The Pd_Si defect in diamond cubic elemental silicon (charge -1, spin 1/2, about C1 symmetry, nucleus: Si with 4 Si at 2.35 to 2.38 Å, 3.67 Å from the atom with the most spin, mean of 2 alike) was studied in DD-PBE0 on HSE06 geometries (remark: not the lowest state that a search found; the ground state is unsure; rough, as it's sensitive to the k-mesh; the isotropic part lacks core polarization), where its isotropic HFCC of ²⁹Si equals -19.6 MHz and its anisotropic part b of the silicon-29 hyperfine interaction (where A∥ = a + 2b) equals -2.35 MHz.

Within PBEsol on HSE06 geometries, B on Si's site next to interstitial F in α-quartz SiO2 (space group P3221) (charge -1, spin 1/2, about C1 symmetry, nucleus: Si with 5 O at 1.64 to 1.84 Å, 1.84 Å from the atom with the most spin) (remark: the isotropic part lacks core polarization) is found to have an isotropic HFCC of ²⁹Si of 36.9 MHz and an anisotropic part b of the silicon-29 hyperfine interaction (where A∥ = a + 2b) of -1.60 MHz.

Interstitial H in β-Si3N4 (space group P63/m) (charge 0, spin 1/2, about C3h symmetry, nucleus: Si with 4 N at 1.73 to 1.74 Å, 2.68 Å from the atom with the most spin, mean of 3 alike) was studied in PBEsol on HSE06 geometries (remark: this charge is never the stable one; the isotropic part lacks core polarization), where its isotropic HFCC of ²⁹Si equals -2.38 MHz and its anisotropic part b of the silicon-29 hyperfine interaction (where A∥ = a + 2b) equals -0.51 MHz.

Within r2SCAN on HSE06 geometries, B on Si's site in Si2N2O (space group Cmc21) (charge 0, spin 1/2, about C1 symmetry, nucleus: Si with 1 O at 1.61 Å and 3 N at 1.69 to 1.81 Å, 1.81 Å from the atom with the most spin, mean of 2 alike) (remark: the isotropic part lacks core polarization) is found to have an isotropic HFCC of ²⁹Si of 25.2 MHz and an anisotropic part b of the silicon-29 hyperfine interaction (where A∥ = a + 2b) of 0.32 MHz.

The (Cᵢ–Hᵢ) defect complex in 4H-carborundum (space group P6₃mc) (4H polytype, charge 0, spin 1/2, about Cs symmetry, nucleus: Si with 4 C at 1.78 to 1.90 Å, 1.78 Å from the atom with the most spin) was studied in PBEsol on HSE06 geometries (remark: the isotropic part lacks core polarization), where its isotropic HFCC of ²⁹Si equals 20.1 MHz and its anisotropic part b of the silicon-29 hyperfine interaction (where A∥ = a + 2b) equals -1.71 MHz.

The (V_Ge–V_Si) defect complex in zinc-blende SiGe (an ordered alloy, charge +1, spin 1/2, about Cs symmetry, nucleus: Si with 4 Ge at 2.40 Å, 11.74 Å from the atom with the most spin) was studied in HSE06 (remark: rough, as it's sensitive to the k-mesh; the isotropic part lacks core polarization), where its isotropic HFCC of ²⁹Si equals -9.82 MHz and its anisotropic part b of the silicon-29 hyperfine interaction (where A∥ = a + 2b) equals -0.78 MHz.